Q: What does GGA-PBEsol give for TiAl2Si in I4/mmm (keeping the ZrAl2Si lattice)?
A: The density of states within about 0.2 eV of the Fermi level is 0.515 states/eV per atom, the mean Fermi velocity is 3.817 10⁵ m/s, the Drude plasma energy (mean over directions) is 3.810 eV, the Drude plasma energy (in the basal plane) is 3.606 eV, the Drude plasma energy (along c) is 4.189 eV and the resistivity times mean free path, ρλ (mean over directions) is 14.10 10⁻¹⁶ Ω m².

Q: What does SOGGA11 give for CsAgF5 in C2/m?
A: The density of states within about 0.2 eV of the Fermi level is 0.121 states/eV per atom.

Q: What does r2SCAN+SOC give for TiMoSi2C4 in P3m1 (external pressure of 12 GPa)?
A: The density of states within about 0.2 eV of the Fermi level is 0.218 states/eV per atom.

Q: What does r²SCAN give for Y2Ir2In in Immm (+3% biaxial strain in the (100) plane, other dimensions held)?
A: The density of states within about 0.2 eV of the Fermi level is 0.705 states/eV per atom, the energy relative to the unstrained cell is 28.85 meV/atom and the mean in-plane stress, positive in tension is 6.547 GPa.

Task: estimate the optB88-vdW result for ordered InP0.75As0.25 in R-3m.
Answer: density of states within about 0.2 eV of the Fermi level 0.507 states/eV per atom

Q: What does LDA give for AgB in P-3m1?
A: The density of states within about 0.2 eV of the Fermi level is 0.353 states/eV per atom and the mean Fermi velocity is 8.138 10⁵ m/s.

Q: What does AM05 give for B2 VFe?
A: The density of states within about 0.2 eV of the Fermi level is 1.398 states/eV per atom, the mean Fermi velocity is 2.712 10⁵ m/s, the spin polarisation near the Fermi level is 59.60 % and the largest spin moment on one atom is 0.881 μB.
When it is measured, the ordered moment is 1.14 μB (CsCl type, ordered, for Fe, approximate, derived from sublattice moments of 80% ordered sample).

Q: What does rVV10 give for HfZrS2Te2 in P-3m1 ((0001) in-plane biaxial strain of +1.5%)?
A: The density of states within about 0.2 eV of the Fermi level is 0.343 states/eV per atom and the mean in-plane stress, positive in tension is 1.672 GPa.

Q: What does r2SCAN+SOC give for NbWRhCu in Pmm2?
A: The density of states within about 0.2 eV of the Fermi level is 0.615 states/eV per atom and the mean Fermi velocity is 4.341 10⁵ m/s.

Task: estimate the MVS result for GaAl2PN2 in P3m1.
Answer: density of states within about 0.2 eV of the Fermi level 0.068 states/eV per atom

Task: estimate the PBEsol+SOC result for YZrAl6 in P-6m2.
Answer: density of states within about 0.2 eV of the Fermi level 0.214 states/eV per atom

Q: What does r²SCAN give for PdPtCl6 in R-3?
A: The density of states within about 0.2 eV of the Fermi level is 0.881 states/eV per atom.

Q: What does GGA-PBEsol give for Al4La in I4/mmm (on the lattice of Mg4La)?
A: The density of states within about 0.2 eV of the Fermi level is 0.651 states/eV per atom, the Drude plasma energy (mean over directions) is 5.283 eV, the resistivity times mean free path, ρλ (mean over directions) is 11.71 10⁻¹⁶ Ω m², the resistivity times mean free path, ρλ (in the basal plane) is 12.66 10⁻¹⁶ Ω m² and the resistivity times mean free path, ρλ (along c) is 10.18 10⁻¹⁶ Ω m².

Q: What does TPSS give for Y2Ir2Zn in Immm?
A: The density of states within about 0.2 eV of the Fermi level is 0.490 states/eV per atom.

Task: estimate the rSCAN result for Mn3PdC in Pm-3m (remark: not the ground state).
Answer: density of states within about 0.2 eV of the Fermi level 0.805 states/eV per atom, spin polarisation near the Fermi level -65.35 % and largest spin moment on one atom 3.681 μB

Q: What does HISS give for PtPdIn in C2/m (applied [010]–[001] shear of +3.6%)?
A: The density of states within about 0.2 eV of the Fermi level is 0.226 states/eV per atom, the energy relative to the unstrained cell is 4.672 meV/atom and the shear stress is 2.525 GPa.

Q: What does r²SCAN give for HfZrCSe in R3m (on the lattice of HfZrCS)?
A: The density of states within about 0.2 eV of the Fermi level is 0.093 states/eV per atom.

Task: estimate the r²SCAN result for PtGaAgZn in P4mm.
Answer: density of states within about 0.2 eV of the Fermi level 0.321 states/eV per atom, Drude plasma energy (mean over directions) 8.095 eV, Drude plasma energy (in the basal plane) 8.377 eV, Drude plasma energy (along c) 7.498 eV, resistivity times mean free path, ρλ (mean over directions) 8.711 10⁻¹⁶ Ω m² and resistivity times mean free path, ρλ (in the basal plane) 8.046 10⁻¹⁶ Ω m²

Q: What does optB86b-vdW give for AuCd-type NbPt?
A: The density of states within about 0.2 eV of the Fermi level is 0.859 states/eV per atom and the mean Fermi velocity is 4.072 10⁵ m/s.

Task: estimate the SCAN result for Zr6N in P-31m.
Answer: density of states within about 0.2 eV of the Fermi level 0.803 states/eV per atom

Task: estimate the r²SCAN result for ordered Mo0.5W0.5C in P63/mmc.
Answer: density of states within about 0.2 eV of the Fermi level 0.264 states/eV per atom

Q: What does rVV10 give for OsInOCl4 in C2/m?
A: The density of states within about 0.2 eV of the Fermi level is 0.361 states/eV per atom, the shear modulus (Hill average) is 23.93 GPa, the Young's modulus (Hill average) is 59.80 GPa and the Poisson's ratio (Hill average) is 0.250.

Task: estimate the GGA-PBEsol result for Mo5Ru in P4/mmm (on the lattice of Ta5Ru).
Answer: density of states within about 0.2 eV of the Fermi level 1.100 states/eV per atom, Drude plasma energy (mean over directions) 4.493 eV, Drude plasma energy (in the basal plane) 4.728 eV, Drude plasma energy (along c) 3.981 eV, resistivity times mean free path, ρλ (mean over directions) 9.449 10⁻¹⁶ Ω m² and resistivity times mean free path, ρλ (in the basal plane) 8.138 10⁻¹⁶ Ω m²

Task: estimate the MS-B86bl result for Pt2Ni2CuRu3 in Fmmm ((001) in-plane biaxial strain of -1%).
Answer: density of states within about 0.2 eV of the Fermi level 1.395 states/eV per atom

Q: What does GGA-PBEsol give for MgLu3N in Pm-3m?
A: The density of states within about 0.2 eV of the Fermi level is 1.080 states/eV per atom, the shear modulus (Hill average) is 51.42 GPa, the Young's modulus (Hill average) is 128.3 GPa, the elastic constant C11 is 135.0 GPa, the elastic constant C12 is 59.38 GPa and the elastic constant C44 is 63.20 GPa.

Task: estimate the GGA-PBEsol result for Na4CuNCl2 in Immm.
Answer: density of states within about 0.2 eV of the Fermi level 0.177 states/eV per atom, shear modulus (Hill average) 15.08 GPa, Young's modulus (Hill average) 39.16 GPa, Poisson's ratio (Hill average) 0.298, longitudinal speed of sound in a polycrystal 4.763 km/s and transverse speed of sound in a polycrystal 2.554 km/s

Task: estimate the BEEF-vdW result for MnRh2Ga in Fm-3m (+1.5% uniaxial deformation along [001], cell otherwise fixed).
Answer: density of states within about 0.2 eV of the Fermi level 0.706 states/eV per atom, mean Fermi velocity 2.392 10⁵ m/s, spin polarisation near the Fermi level 71.77 %, largest spin moment on one atom 3.594 μB, energy relative to the unstrained cell 2.246 meV/atom and uniaxial stress, positive in tension 3.454 GPa

Task: estimate the HSE result for BaMgAl3 in I-4m2 (keeping the BaMgGa3 lattice).
Answer: density of states within about 0.2 eV of the Fermi level 0.291 states/eV per atom

Q: What does GGA-PBEsol give for MnGa in P213?
A: The density of states within about 0.2 eV of the Fermi level is 0.883 states/eV per atom, the spin polarisation near the Fermi level is -24.77 % and the largest spin moment on one atom is 2.090 μB.

Task: estimate the r²SCAN result for Ti2Ag in I4/mmm.
Answer: density of states within about 0.2 eV of the Fermi level 0.611 states/eV per atom and mean Fermi velocity 3.723 10⁵ m/s

Q: What does HSE06+D3(BJ) give for HfZrTiTe6 in P3m1?
A: The density of states within about 0.2 eV of the Fermi level is 0.254 states/eV per atom.

Q: What does HLE17 give for SrNi2Si2 in I4/mmm?
A: The density of states within about 0.2 eV of the Fermi level is 0.549 states/eV per atom.